gaseous SnMe3I, name: iodotrimethyltin
functional: ωB97M-V//ωB97X-D3(BJ)
I 5p contribution to the orbital from which the electron is removed in vertical ionisation: 88 %
C 2p contribution to the orbital from which the electron is removed in vertical ionisation: 9 %
r.m.s. radius of the orbital that loses an electron on vertical ionisation: 1.9 Å

gaseous CuI2, name: copper diiodide
functional: ωB97M-V//ωB97X-D3(BJ)
I 5p contribution to the orbital from which the electron is removed in vertical ionisation: 91 %
Cu 3d contribution to the orbital from which the electron is removed in vertical ionisation: 8 %
r.m.s. radius of the orbital that loses an electron on vertical ionisation: 2.6 Å

gaseous LaCl2I, name: dichloroiodolanthanum
functional: ωB97M-V//ωB97X-D3(BJ)
I 5p contribution to the orbital from which the electron is removed in vertical ionisation: 91 %
La 5d contribution to the orbital from which the electron is removed in vertical ionisation: 4 %
r.m.s. radius of the orbital that loses an electron on vertical ionisation: 1.7 Å